Relaxed structures from a DFT study of these cases:
- an O vacancy with added H near the interface of SiO2 on Si0.75Ge0.25(001) strained to Si
- an O vacancy near the interface of SiO2 on Si0.75Ge0.25(001) strained to Si

They can include metastable forms and reference structures, such as a clean host or a free molecule. Learned potentials proposed many of the starting structures, and made any amorphous part.

A periodic cell (Ge20H7O68Si113, net moment 1 μB), relaxed in r2SCAN:
208
Lattice="10.8886 0 0 0 10.8886 0 0.5327 0.1803 30.2467" pbc="T T T"
O 8.343 2.711 0.248
O 2.826 8.2 0.16
Si 4.397 4.123 0.634
Si 1.675 7.1 0.603
Si 3.939 9.329 0.638
Si 1.285 1.277 0.705
Si 7.46 7.378 0.743
Si 9.148 9.106 0.719
Si 7.254 1.58 0.766
Si 9.463 3.777 0.834
Si 2.817 5.415 1.855
Si 5.589 8.199 1.933
Si 2.818 0.033 1.978
Si 5.674 2.769 2.048
Si 8.325 5.521 1.953
Si 0.093 8.199 1.953
Si 8.292 10.844 2.079
Si 0.055 2.599 2.179
Si 4.214 1.395 3.323
Si 1.505 4.062 3.319
Si 4.211 6.771 3.256
Si 1.464 9.54 3.341
Si 6.997 4.146 3.388
Si 9.7 6.799 3.366
Si 6.859 9.542 3.399
Si 9.616 1.261 3.508
Si 2.867 8.157 4.646
Si 2.873 2.746 4.709
Ge 5.528 5.433 4.741
Si 8.294 8.172 4.705
Si 8.307 2.737 4.763
Ge 0.134 5.397 4.752
Ge 0.116 10.801 4.839
Ge 5.507 10.895 4.781
Ge 1.515 1.375 6.144
Ge 1.534 6.815 6.121
Ge 6.938 6.823 6.139
Si 4.151 9.48 6.13
Ge 6.932 1.39 6.167
Si 9.656 4.036 6.164
Si 4.184 4.059 6.157
Si 9.605 9.455 6.191
Si 5.543 2.728 7.542
Si 11.003 2.698 7.549
Si 2.853 5.424 7.54
Si 8.285 5.394 7.503
Si 10.997 8.123 7.527
Si 5.535 8.173 7.524
Si 2.837 10.846 7.52
Si 8.284 10.86 7.545
Si 4.186 1.339 8.86
Si 9.626 1.344 8.915
Si 1.492 4.04 8.89
Si 6.935 4.053 8.897
Si 9.632 6.748 8.857
Si 4.197 6.802 8.904
Si 1.47 9.488 8.878
Si 6.908 9.508 8.898
Si 2.886 2.707 10.24
Si 8.284 8.11 10.204
Si 8.269 2.703 10.296
Ge 10.944 5.348 10.265
Ge 5.563 5.411 10.291
Si 2.838 8.169 10.265
Ge 10.984 10.828 10.287
Ge 5.515 10.873 10.285
Ge 1.541 1.348 11.645
Ge 1.464 6.758 11.618
Si 9.579 9.424 11.618
Ge 6.872 1.384 11.738
Si 4.213 4.023 11.68
Si 9.588 4.019 11.729
Ge 6.971 6.793 11.707
Si 4.163 9.508 11.694
Si 11.017 2.663 13.009
Si 2.849 5.38 12.989
Si 10.921 8.065 12.986
Si 5.549 8.161 13.038
Si 8.195 10.731 12.98
Si 2.865 10.884 13.106
Si 5.519 2.772 13.206
Si 8.269 5.388 13.162
Si 9.658 1.15 14.183
Si 1.498 4.041 14.35
Si 4.193 6.769 14.295
Si 1.45 9.388 14.251
Si 9.626 6.772 14.485
Si 6.856 9.474 14.484
Si 4.171 1.384 14.563
Si 6.963 4.057 14.641
Si 8.443 2.523 15.585
Si 2.861 8.135 15.618
Si 10.907 10.621 15.562
Ge 11.077 5.408 15.794
Si 8.225 8.102 15.841
Si 2.97 2.972 15.853
Ge 5.592 10.934 15.954
O 1.033 0.754 16.336
Si 10.064 3.568 16.877
Ge 6.258 4.933 16.858
Si 1.792 6.657 17.037
Si 4.033 9.51 17.079
Si 9.416 9.652 17.078
Si 7.405 1.149 17.154
Si 4.019 4.503 17.227
O 2.239 2.596 17.331
Si 0.758 1.946 17.395
O 2.981 5.71 17.599
O 8.416 10.841 17.612
Ge 7.123 7.046 17.7
H 3.082 10.361 17.852
H 9.569 3.943 18.209
O 1.202 7.401 18.35
O 7.157 2.05 18.506
H 4.076 3.697 18.454
O 9.994 8.976 18.453
Si 5.45 8.491 18.608
O 11.194 1.234 18.774
Si 6.827 3.614 18.869
Si 10.809 7.806 19.221
O 6.051 9.854 19.344
O 9.891 6.487 19.444
O 8.021 4.51 19.57
Si 8.316 6.119 19.619
O 4.821 7.574 19.816
O 5.729 3.502 20.07
Si 10.966 1.409 20.36
O 4.845 1.033 20.617
O 0.455 8.379 20.631
O 9.386 1.348 20.754
O 0.712 2.829 20.755
Si 5.718 10.571 20.767
O 3.31 3.125 21.025
O 0.791 0.136 21.084
Si 4.825 2.597 21.064
O 7.902 6.604 21.119
Si 4.622 7.878 21.398
O 1.693 5.154 21.531
O 7.102 10.992 21.465
Si 1.867 3.527 21.639
O 4.907 9.462 21.647
Si 11.052 9.625 21.615
O 9.437 9.792 21.701
Si 8.652 0.319 21.782
O 3.109 7.473 21.784
O 5.617 6.974 22.292
Si 2.382 6.234 22.52
Si 7.094 6.356 22.5
O 5.417 2.731 22.57
O 7.047 4.78 22.884
O 1.629 2.957 23.13
O 0.777 9.323 23.067
O 8.796 0.886 23.279
O 3.507 5.38 23.311
O 1.341 6.811 23.604
Si 6.252 3.59 23.654
O 7.766 7.16 23.727
H 2.036 3.363 23.902
Si 0.721 8.179 24.2
O 7.212 2.584 24.478
O 10.108 7.853 24.628
Si 8.084 1.236 24.675
O 5.291 4.266 24.774
Si 3.941 5.139 24.838
Si 8.661 7.34 25.054
O 7.165 10.86 25.153
O 2.728 4.262 25.479
O 1.52 8.703 25.482
O 4.14 6.552 25.584
O 9.275 1.518 25.731
O 8.759 5.901 25.81
O 5.493 8.832 25.934
O 8.042 8.481 26.028
Si 6.901 9.621 26.175
H 2.939 10.671 26.21
O 0.758 2.711 26.322
Si 4.605 7.673 26.658
Si 2.234 9.482 26.7
Si 10.163 2.268 26.842
Si 2.021 3.61 26.78
O 9.405 3.656 27.228
Si 8.992 5.227 27.264
O 3.316 8.411 27.305
O 3.109 2.679 27.523
O 5.282 4.208 27.634
O 6.897 10.25 27.667
O 1.594 4.816 27.758
O 5.466 6.88 27.787
O 1.126 9.954 27.788
O 10.377 1.195 28.048
O 5.344 1.498 27.97
O 10.174 6.077 28
O 7.618 5.343 28.094
Si 4.547 2.878 28.226
Si 6.037 5.471 28.346
Si 6.123 0.293 28.732
Si 0.596 5.544 28.795
Si 11.034 10.781 28.777
O 9.918 9.765 29.388
O 1.426 6.732 29.507
H 7.703 7.328 29.557
O 5.079 10.251 29.552
O 7.201 0.99 29.702
O 4.384 3.171 29.813
O 10.962 4.452 29.86
O 5.767 5.382 29.949
H 2.357 2.399 29.969
O 0.948 0.363 30.095

A periodic cell (Ge20H7O68Si113, charge +3), relaxed in r2SCAN:
208
Lattice="10.8886 0 0 0 10.8886 0 0.5327 0.1803 30.2467" pbc="T T T"
O 8.379 2.683 0.247
O 2.851 8.181 0.152
Si 4.416 4.106 0.585
Si 1.69 7.088 0.57
Si 3.975 9.306 0.6
Si 1.302 1.259 0.672
Si 7.283 1.545 0.718
Si 7.478 7.349 0.738
Si 9.164 9.084 0.712
Si 9.495 3.759 0.81
Si 2.846 5.4 1.85
Si 5.616 8.183 1.938
Si 2.852 0.024 1.954
Si 5.706 2.757 2.021
Si 8.357 5.503 1.959
Si 0.121 8.193 1.958
Si 8.324 10.83 2.085
Si 0.102 2.595 2.172
Si 4.239 6.76 3.244
Si 4.248 1.388 3.297
Si 1.541 4.058 3.314
Si 1.506 9.536 3.321
Si 7.029 4.126 3.367
Si 9.736 6.789 3.362
Si 6.89 9.532 3.395
Si 9.65 1.266 3.489
Si 2.917 2.74 4.722
Ge 5.576 5.434 4.748
Si 2.906 8.154 4.669
Si 8.336 8.17 4.723
Si 8.343 2.739 4.786
Ge 0.18 5.399 4.767
Ge 0.16 10.804 4.843
Ge 5.545 10.901 4.785
Ge 1.557 1.372 6.146
Ge 1.576 6.81 6.136
Ge 6.985 6.818 6.146
Si 4.201 9.487 6.134
Ge 6.97 1.385 6.174
Si 9.704 4.043 6.172
Si 4.241 4.06 6.154
Si 9.654 9.461 6.193
Si 8.35 5.411 7.544
Si 5.584 8.177 7.549
Si 0.167 2.708 7.578
Si 5.596 2.739 7.578
Si 2.917 5.425 7.569
Si 0.164 8.136 7.56
Si 2.889 10.852 7.553
Si 8.334 10.87 7.574
Si 4.228 1.359 8.886
Si 9.684 1.354 8.935
Si 1.562 4.043 8.912
Si 7.004 4.063 8.917
Si 4.254 6.811 8.928
Si 9.698 6.77 8.899
Si 1.53 9.492 8.907
Si 6.96 9.511 8.912
Si 2.928 2.71 10.316
Si 8.356 2.735 10.341
Ge 5.627 5.419 10.328
Ge 11.057 5.386 10.311
Si 8.342 8.139 10.258
Si 2.898 8.177 10.322
Ge 11.048 10.844 10.329
Ge 5.565 10.885 10.31
Ge 1.584 1.339 11.724
Ge 6.93 1.405 11.721
Si 4.267 4.048 11.72
Ge 1.566 6.767 11.715
Ge 7.035 6.802 11.734
Si 4.211 9.54 11.73
Si 9.652 9.452 11.669
Si 9.726 4.045 11.756
Si 5.603 8.191 13.049
Si 8.274 10.814 12.999
Si 11.117 2.697 13.125
Si 2.961 5.399 13.122
Si 10.994 8.09 13.057
Si 5.583 2.767 13.204
Si 8.408 5.422 13.159
Si 2.899 10.873 13.207
Si 9.653 1.263 14.277
Si 4.311 6.838 14.431
Si 1.466 9.39 14.399
Si 6.942 9.51 14.427
Si 1.65 4.024 14.503
Si 7.04 4.107 14.536
Si 4.234 1.405 14.607
Si 9.734 6.788 14.565
Si 10.936 10.75 15.645
Si 8.434 2.629 15.738
Si 2.856 8.095 15.784
Si 8.351 8.256 15.819
Ge 0.293 5.386 15.907
Ge 5.821 5.688 15.901
Ge 5.633 10.879 15.9
Si 3.124 2.932 16.089
O 1.098 0.941 16.298
Si 10.099 3.619 17.05
Si 3.992 9.623 17.101
Si 7.288 1.17 17.16
Si 9.442 9.801 17.172
Si 4.369 4.509 17.277
Si 1.934 6.493 17.258
Ge 6.972 7.227 17.449
Si 0.825 2 17.499
O 2.346 2.596 17.551
O 8.369 10.945 17.727
O 3.164 5.535 17.823
H 3.059 10.565 17.781
O 6.605 2.113 18.353
H 9.611 3.976 18.398
O 10.04 8.958 18.446
O 1.151 7.159 18.519
Si 5.381 8.575 18.591
O 11.19 1.155 18.775
Si 6.101 3.596 18.784
O 7.381 4.565 19.08
O 9.586 6.414 19.188
Si 10.659 7.653 19.203
Si 7.987 6.095 19.323
O 6.042 9.835 19.438
O 4.779 7.542 19.726
Si 10.832 1.221 20.351
O 5.616 3.357 20.46
O 4.675 0.87 20.741
O 9.232 1.135 20.662
O 11.04 8.121 20.7
O 0.502 2.635 20.877
O 7.685 6.369 20.91
Si 5.627 10.442 20.881
O 0.625 10.794 21.017
O 3.084 2.929 21.125
H 6.194 3.859 21.121
Si 4.5 7.738 21.318
Si 4.529 2.335 21.354
O 1.517 4.994 21.581
O 2.99 7.277 21.64
Si 10.877 9.432 21.637
O 6.957 10.935 21.629
O 4.791 9.301 21.676
Si 8.544 0.219 21.825
Si 1.631 3.375 21.75
O 9.274 9.664 21.816
O 5.488 6.806 22.191
Si 6.946 6.149 22.336
Si 2.29 6.092 22.494
O 6.775 4.503 22.557
O 5.138 2.514 22.826
O 0.719 9.184 23.045
O 8.784 0.922 23.25
O 1.448 2.849 23.257
O 3.451 5.246 23.253
O 1.349 6.708 23.638
O 7.662 6.793 23.613
Si 6.131 3.474 23.7
H 1.878 3.284 24.002
Si 0.615 8.042 24.18
O 9.968 7.668 24.399
O 7.181 2.557 24.483
Si 8.085 1.21 24.67
O 5.316 4.348 24.771
Si 3.894 5.126 24.799
Si 8.553 7.163 24.922
O 7.17 10.821 25.107
O 2.736 4.208 25.476
O 4.061 6.57 25.48
O 1.253 8.56 25.552
O 9.267 1.506 25.724
O 8.716 5.792 25.775
O 7.928 8.357 25.828
O 5.42 8.843 25.9
H 2.774 10.544 25.992
Si 6.87 9.559 26.097
O 0.749 2.698 26.353
Si 4.538 7.658 26.59
Si 2.114 9.402 26.632
Si 2.034 3.574 26.793
Si 10.149 2.246 26.851
O 3.236 8.372 27.235
O 9.371 3.614 27.261
Si 8.975 5.189 27.252
O 3.125 2.632 27.522
O 5.307 4.152 27.607
O 6.933 10.177 27.604
O 5.407 6.834 27.696
O 1.638 4.798 27.765
O 1.127 9.954 27.796
O 5.38 1.447 27.947
O 10.184 6.041 27.95
O 10.349 1.17 28.057
O 7.609 5.366 28.089
Si 4.575 2.824 28.203
Si 6.017 5.455 28.29
Si 6.176 0.233 28.676
Si 0.606 5.534 28.759
Si 11.026 10.766 28.773
O 9.919 9.737 29.389
O 1.419 6.73 29.493
O 5.141 10.195 29.521
H 7.715 7.298 29.555
O 7.254 0.933 29.66
O 4.42 3.123 29.797
O 10.974 4.452 29.841
H 2.369 2.374 29.927
O 5.732 5.391 29.899
O 0.926 0.351 30.108

A periodic cell (Ge20H7O68Si113, charge +3), relaxed in r2SCAN:
208
Lattice="10.8886 0 0 0 10.8886 0 0.5327 0.1803 30.2467" pbc="T T T"
O 2.844 8.19 0.155
O 8.371 2.691 0.256
Si 4.433 4.105 0.579
Si 1.682 7.093 0.556
Si 3.971 9.312 0.598
Si 1.308 1.263 0.66
Si 7.284 1.547 0.723
Si 7.48 7.356 0.734
Si 9.17 9.09 0.707
Si 9.485 3.773 0.806
Si 2.853 5.407 1.839
Si 5.619 8.192 1.935
Si 2.854 0.034 1.956
Si 5.708 2.76 2.033
Si 8.353 5.514 1.967
Si 0.123 8.199 1.962
Si 8.334 10.835 2.09
Si 0.105 2.605 2.159
Si 4.239 6.769 3.237
Si 4.249 1.395 3.302
Si 1.545 4.067 3.305
Si 1.508 9.546 3.319
Si 7.029 4.136 3.372
Si 9.737 6.799 3.365
Si 6.893 9.54 3.394
Si 9.656 1.282 3.485
Si 2.918 2.754 4.722
Ge 5.576 5.449 4.749
Si 2.91 8.165 4.669
Si 8.339 8.181 4.727
Si 8.348 2.752 4.789
Ge 0.186 5.408 4.765
Ge 0.164 10.817 4.843
Ge 5.55 10.911 4.788
Ge 1.56 1.386 6.148
Ge 1.579 6.823 6.135
Ge 6.986 6.831 6.149
Si 4.204 9.498 6.136
Ge 6.974 1.397 6.175
Si 4.241 4.075 6.155
Si 9.709 4.057 6.174
Si 9.657 9.477 6.193
Si 8.354 5.426 7.545
Si 0.171 2.723 7.581
Si 5.601 2.755 7.576
Si 2.921 5.442 7.571
Si 0.169 8.151 7.558
Si 5.588 8.192 7.552
Si 2.894 10.868 7.553
Si 8.338 10.885 7.576
Si 4.234 1.377 8.886
Si 9.688 1.37 8.939
Si 1.566 4.06 8.912
Si 7.008 4.079 8.919
Si 4.257 6.83 8.933
Si 9.701 6.788 8.898
Si 1.534 9.51 8.907
Si 6.964 9.528 8.914
Si 2.932 2.728 10.311
Si 8.359 2.751 10.343
Ge 5.633 5.437 10.328
Ge 11.061 5.405 10.308
Si 2.904 8.201 10.324
Si 8.347 8.158 10.257
Ge 5.573 10.907 10.308
Ge 11.053 10.859 10.331
Ge 1.59 1.358 11.721
Ge 6.938 1.42 11.73
Si 4.272 4.065 11.717
Ge 1.566 6.791 11.711
Ge 7.042 6.822 11.734
Si 9.653 9.471 11.673
Si 4.217 9.569 11.732
Si 9.732 4.064 11.755
Si 5.612 8.221 13.042
Si 8.283 10.831 13.01
Si 11.117 2.709 13.118
Si 2.964 5.422 13.108
Si 10.998 8.111 13.057
Si 5.586 2.788 13.204
Si 8.416 5.441 13.156
Si 2.911 10.909 13.21
Si 9.663 1.281 14.292
Si 4.321 6.856 14.409
Si 1.465 9.428 14.389
Si 6.945 9.529 14.438
Si 1.655 4.043 14.484
Si 7.048 4.124 14.529
Si 4.24 1.444 14.627
Si 9.732 6.817 14.57
Si 8.427 2.642 15.742
Si 2.881 8.14 15.749
Si 10.951 10.775 15.665
Si 8.345 8.269 15.837
Ge 11.158 5.359 15.89
Ge 5.84 5.729 15.872
Ge 5.643 10.907 15.909
Si 3.1 2.983 16.1
O 1.117 0.96 16.327
Si 10.082 3.614 17.074
Si 4.003 9.645 17.104
Si 7.3 1.184 17.186
Si 1.86 6.578 17.18
Si 9.451 9.808 17.182
Si 4.51 4.446 17.255
Si 0.82 2.013 17.532
Ge 6.991 7.21 17.478
O 2.319 2.673 17.56
O 8.382 10.951 17.727
H 3.054 10.565 17.789
O 3.249 5.652 17.933
O 6.642 2.099 18.381
H 9.6 4 18.411
O 1.151 7.191 18.496
O 10.038 8.959 18.455
Si 5.371 8.554 18.583
H 3.612 6.186 18.688
O 11.198 1.16 18.8
Si 6.096 3.55 18.898
O 7.383 4.548 19.092
O 9.596 6.398 19.159
Si 10.644 7.65 19.213
Si 7.998 6.054 19.363
O 6.03 9.766 19.466
O 4.661 7.477 19.652
O 5.335 3.369 20.296
Si 10.819 1.18 20.38
O 9.218 1.04 20.658
O 11.053 8.089 20.702
O 4.715 0.836 20.79
O 0.453 2.59 20.938
O 7.748 6.379 20.934
Si 5.612 10.396 20.915
O 0.639 10.751 21.014
Si 4.573 2.361 21.326
O 3.024 2.744 21.342
Si 4.477 7.661 21.295
O 1.535 4.916 21.588
O 2.973 7.186 21.609
O 4.751 9.221 21.644
Si 10.907 9.396 21.659
O 6.97 10.783 21.67
Si 1.587 3.296 21.844
Si 8.543 0.147 21.851
O 9.312 9.61 21.872
O 5.498 6.726 22.104
Si 6.984 6.141 22.36
Si 2.291 6.017 22.506
O 6.953 4.566 22.743
O 5.27 2.527 22.77
O 0.78 9.135 23.046
O 8.779 0.895 23.251
O 3.467 5.21 23.27
O 1.25 2.894 23.363
O 1.351 6.654 23.642
O 7.63 6.956 23.595
Si 6.205 3.477 23.696
H 1.769 3.259 24.087
Si 0.64 7.998 24.186
O 9.988 7.657 24.406
O 7.211 2.541 24.537
Si 8.1 1.196 24.679
O 5.317 4.277 24.79
Si 3.925 5.084 24.809
Si 8.551 7.19 24.908
O 7.188 10.806 25.128
O 2.742 4.208 25.503
O 4.101 6.538 25.485
O 1.28 8.514 25.559
O 9.309 1.459 25.721
O 8.686 5.79 25.733
O 7.975 8.362 25.876
O 5.451 8.82 25.907
H 2.785 10.519 25.979
Si 6.895 9.548 26.113
O 0.77 2.689 26.377
Si 4.563 7.636 26.587
Si 2.132 9.377 26.627
Si 10.162 2.233 26.841
Si 2.052 3.566 26.813
O 9.372 3.605 27.222
Si 8.979 5.181 27.201
O 3.261 8.355 27.234
O 3.143 2.62 27.537
O 5.327 4.148 27.618
O 6.943 10.162 27.626
O 5.424 6.828 27.714
O 1.665 4.779 27.805
O 1.142 9.941 27.788
O 5.403 1.446 27.95
O 10.205 6.031 27.884
O 10.362 1.173 28.068
O 7.636 5.363 28.082
Si 4.596 2.82 28.203
Si 6.045 5.45 28.289
Si 6.185 0.228 28.679
Si 0.602 5.541 28.739
Si 11.044 10.761 28.761
O 9.935 9.736 29.389
O 1.399 6.746 29.485
O 5.135 10.204 29.525
H 7.724 7.297 29.551
O 7.255 0.923 29.679
O 4.44 3.115 29.803
O 10.941 4.485 29.835
H 2.376 2.383 29.921
O 5.769 5.38 29.905
O 0.949 0.34 30.101

A periodic cell (Ge20H7O68Si113, charge +3), relaxed in r2SCAN:
208
Lattice="10.8886 0 0 0 10.8886 0 0.5327 0.1803 30.2467" pbc="T T T"
O 2.85 8.188 0.159
O 8.372 2.688 0.254
Si 4.436 4.101 0.581
Si 1.69 7.09 0.562
Si 3.978 9.309 0.6
Si 1.314 1.253 0.658
Si 7.288 1.542 0.724
Si 7.482 7.354 0.736
Si 9.174 9.086 0.708
Si 9.487 3.77 0.807
Si 2.855 5.401 1.841
Si 5.62 8.187 1.938
Si 2.859 0.029 1.958
Si 5.708 2.753 2.032
Si 8.352 5.509 1.967
Si 0.125 8.194 1.963
Si 8.335 10.83 2.091
Si 0.104 2.595 2.155
Si 4.238 6.766 3.24
Si 4.25 1.39 3.304
Si 1.542 4.059 3.302
Si 1.507 9.542 3.32
Si 7.026 4.131 3.371
Si 9.735 6.794 3.365
Si 6.892 9.536 3.395
Si 9.654 1.277 3.486
Si 2.914 2.747 4.721
Si 2.906 8.159 4.671
Si 8.335 8.175 4.727
Si 8.343 2.746 4.79
Ge 0.181 5.4 4.763
Ge 5.572 5.442 4.75
Ge 0.16 10.811 4.843
Ge 5.546 10.904 4.789
Ge 1.553 1.381 6.147
Ge 1.571 6.817 6.134
Ge 6.981 6.826 6.148
Si 4.198 9.494 6.137
Ge 6.966 1.393 6.176
Si 4.233 4.07 6.153
Si 9.702 4.052 6.175
Si 9.65 9.471 6.192
Si 8.345 5.421 7.546
Si 0.163 2.716 7.58
Si 5.588 2.749 7.576
Si 2.91 5.434 7.569
Si 0.159 8.143 7.558
Si 5.58 8.185 7.552
Si 2.885 10.862 7.554
Si 8.329 10.878 7.575
Si 4.216 1.375 8.889
Si 9.677 1.364 8.936
Si 1.554 4.055 8.914
Si 6.996 4.073 8.917
Si 4.245 6.821 8.928
Si 9.69 6.785 8.902
Si 1.522 9.503 8.906
Si 6.954 9.523 8.914
Si 2.913 2.723 10.322
Si 8.348 2.745 10.338
Ge 5.617 5.427 10.325
Ge 11.047 5.397 10.31
Si 2.89 8.188 10.317
Si 8.334 8.155 10.262
Ge 5.558 10.903 10.304
Ge 11.038 10.852 10.329
Ge 1.56 1.354 11.73
Ge 6.922 1.418 11.722
Si 4.256 4.062 11.724
Ge 1.554 6.782 11.711
Ge 7.022 6.814 11.729
Si 9.642 9.47 11.679
Si 4.199 9.562 11.718
Si 9.713 4.056 11.755
Si 5.588 8.212 13.029
Si 8.263 10.836 13.01
Si 11.088 2.708 13.136
Si 2.944 5.414 13.119
Si 10.986 8.102 13.056
Si 5.576 2.779 13.203
Si 8.396 5.435 13.152
Si 2.885 10.887 13.197
Si 9.617 1.287 14.32
Si 4.29 6.874 14.409
Si 1.451 9.414 14.395
Si 6.936 9.509 14.421
Si 1.631 4.034 14.498
Si 7.016 4.138 14.536
Si 4.217 1.421 14.599
Si 9.723 6.795 14.558
Si 10.928 10.766 15.657
Si 8.41 2.695 15.787
Si 2.84 8.12 15.775
Si 8.344 8.257 15.816
Ge 11.163 5.393 15.899
Ge 5.805 5.742 15.866
Ge 5.594 10.861 15.88
Si 3.108 2.946 16.076
O 1.096 0.948 16.312
Si 7.286 1.128 17.096
Si 10.114 3.635 17.092
Si 3.982 9.612 17.13
Si 4.357 4.552 17.215
Si 1.914 6.511 17.233
Si 9.447 9.786 17.172
Si 0.836 2.001 17.522
O 2.357 2.602 17.55
Ge 6.977 7.224 17.452
O 8.362 10.943 17.709
O 3.147 5.557 17.782
H 3.063 10.575 17.799
H 9.642 3.992 18.443
O 6.497 2.032 18.458
O 1.132 7.17 18.493
O 10.014 8.95 18.459
Si 5.403 8.574 18.607
O 11.195 1.154 18.791
Si 5.958 3.731 18.867
O 7.362 4.538 19.021
H 5.992 1.435 19.062
O 9.576 6.394 19.163
Si 10.643 7.635 19.202
Si 7.977 6.064 19.329
O 6.068 9.846 19.439
O 4.828 7.534 19.74
O 5.295 3.467 20.298
Si 10.835 1.179 20.373
O 4.881 0.945 20.649
O 9.233 1.043 20.666
O 11.044 8.082 20.694
O 0.478 2.591 20.926
O 7.688 6.345 20.901
Si 5.658 10.425 20.911
O 0.651 10.747 21.005
Si 4.596 2.411 21.329
Si 4.527 7.727 21.335
O 3.032 2.678 21.382
O 1.605 4.915 21.568
O 3.028 7.223 21.629
O 4.733 9.321 21.646
Si 10.924 9.386 21.65
O 7 10.79 21.697
Si 1.601 3.3 21.843
Si 8.576 0.152 21.873
O 9.332 9.613 21.889
O 5.548 6.861 22.227
Si 7.006 6.18 22.377
Si 2.345 6.028 22.488
O 5.316 2.531 22.758
O 6.932 4.607 22.771
O 0.806 9.127 23.03
O 8.811 0.906 23.267
O 3.516 5.216 23.263
O 1.23 2.925 23.36
O 1.387 6.646 23.621
O 7.768 6.964 23.562
Si 6.22 3.49 23.715
H 1.725 3.307 24.093
Si 0.71 8.001 24.186
O 7.237 2.551 24.537
O 10.075 7.667 24.505
Si 8.119 1.202 24.691
O 5.308 4.245 24.816
Si 3.933 5.086 24.814
Si 8.614 7.197 24.923
O 7.2 10.812 25.126
O 2.729 4.226 25.491
O 4.12 6.532 25.5
O 1.415 8.544 25.514
O 9.319 1.457 25.739
O 8.698 5.791 25.745
O 7.998 8.37 25.865
O 5.474 8.812 25.899
Si 6.913 9.548 26.109
H 2.86 10.558 26.065
O 0.785 2.687 26.376
Si 4.593 7.632 26.597
Si 2.192 9.39 26.647
Si 2.064 3.569 26.809
Si 10.182 2.23 26.853
O 9.394 3.603 27.232
Si 9 5.179 27.211
O 3.305 8.357 27.265
O 3.168 2.625 27.515
O 5.356 4.145 27.622
O 6.953 10.159 27.623
O 5.464 6.825 27.716
O 1.681 4.77 27.816
O 1.144 9.915 27.778
O 10.227 6.032 27.884
O 5.415 1.442 27.952
O 10.39 1.166 28.074
O 7.662 5.353 28.101
Si 4.612 2.82 28.2
Si 6.071 5.444 28.3
Si 6.194 0.222 28.68
Si 0.617 5.537 28.746
Si 11.061 10.744 28.761
O 9.944 9.73 29.389
O 1.412 6.742 29.488
O 5.143 10.198 29.525
H 7.724 7.301 29.552
O 7.266 0.915 29.679
O 4.44 3.117 29.798
O 10.945 4.484 29.838
H 2.376 2.373 29.916
O 5.781 5.376 29.912
O 0.976 0.314 30.096
